Computed values

With r2SCAN, we obtain for the recoil ejection of SiBr3(SiH) from the surface of initially bare Si(100), with buckled dimers (p(2×2)), then modified (added HBr: 6.8 per nm²) (kick along the outward normal to the group SiBr3(SiH) as a whole, which has 2 Si-Si bonds to the surface and whose Si lies 3.10 Å below the highest atom, 1.18 nm² cell at 0 K) (remark: this method missed its lab check on differences between elements' cohesive energies) a frozen-atom removal energy (to take neutral SiBr3(SiH) far away with every atom frozen) of 4.46 eV.
Calculations on Rh growth on Rh(111) by thermal ALD, half-cycle A: Rh(CH2CHCH2)3, half-cycle B: H2 (doses: 10 Pa for 2 s then 100 Pa for 10 s, with 5 s purges) with a mean-field microkinetic model on optB88-vdW//rev-vdW-DF2 (worse than guessing on published processes) (remark: this model missed its lab check; the precursor already loosens a ligand as it lands; the model has no sink for the precursor's carbon, so any that stays limits growth; self-limited growth) yield a net Rh growth per cycle (200 °C) of 1.1 atoms/nm², a net Rh growth per cycle (300 °C) of 0.98 atoms/nm² and a net Rh growth per cycle (400 °C) of 0.55 atoms/nm².
With r2SCAN, we obtain for a B_C center in 3C-SiC (No. 216) (spin-polarized, total moment 1 μB at charge state 0 and 0 μB at charge state -1) (remark: such barriers missed their lab check, and real ones can be far lower) a classical capture barrier from the configuration-coordinate curves (electron capture at charge 0) of 0.52 eV.
With r2SCAN+rVV10, we obtain for AlN, layered hexagonal, buckling suppressed by constraint, Hf dopant on 6.25% and compensating V_cation on 2.08% of cation sites (lattice-matched in plane to wurtzite (0001), biaxially strained by -2%, one SQS supercell (Al44Hf3N48)) a mean Bader charge of Al of 2.52 e, a mean Bader charge of Hf of 2.33 e and a mean Bader charge of N of -2.46 e.
Calculations on the S_O–Li_Ga complex in β-Ga2O3 (No. 12) (charge +1, spin 1/2, on the Ga site with 4 O at a mean 1.84 Å and the O site with 3 Ga at a mean 1.91 Å, about C1 symmetry, nucleus: S with 1 O at 1.59 Å, 1 Ga at 2.38 Å and 1 Li at 2.47 Å, part of the defect and with the most spin) with PBEsol on HSE06 geometries (remark: this charge is never the stable one; the isotropic part lacks core polarization) yield an isotropic ³³S hyperfine coupling a of 26.3 MHz and an axial ³³S hyperfine coupling b (A∥ = a + 2b) of 63.3 MHz.
With r2SCAN, we obtain for an O atom (bonded to 2 In and 2 Zn; 3.83 Å from the defect) at interstitial H (charge +1; as a hydroxyl; nearest metals Ga at 2.4 Å, In at 2.6 Å, Zn at 2.9 Å, In at 3.1 Å and In at 3.2 Å) in amorphous 5:1:6 indium-gallium-zinc oxide (remark: such values missed their lab check; a learned potential made the glass) a quadrupole coupling C_Q of ¹⁷O of 2.73 MHz and a field-gradient asymmetry η of 0.49.
With HSE06, we obtain for C substituting for O, with H added, near the a-Al2O3/a-InGaZnO4 interface (within non-crystalline InGaZnO4, 6.9 Å from interface no. 1) (remark: one site in one model; includes a wider rearrangement of the stack; an unsure charge correction; the passivant doesn't stay bonded at the defect; its depth differs with its charge; not checked against measurements) a binding energy (positive if bound) relative to interstitial H 4.7 Å into the amorphous InGaZnO4 (Fermi level at the VBM of amorphous InGaZnO4) of -0.20 eV, a binding energy (positive if bound) relative to interstitial H 4.7 Å into the amorphous InGaZnO4 (Fermi level at mid-gap of amorphous InGaZnO4) of -0.20 eV and a binding energy (positive if bound) relative to interstitial H 4.7 Å into the amorphous InGaZnO4 (Fermi level at the CBM of amorphous InGaZnO4) of -0.20 eV.
Calculations on ZrI3 on aluminum-terminated D0₂₃-structured ZrAl3(110) with optB88-vdW//rev-vdW-DF2 (remark: the same calculation in rev-vdW-DF2 missed its lab check on binding energies) yield a harmonic free energy of adsorption at 10 Pa (200 °C) of -1.97 eV, a harmonic free energy of adsorption at 10 Pa (300 °C) of -1.69 eV and a harmonic free energy of adsorption at 10 Pa (400 °C) of -1.41 eV.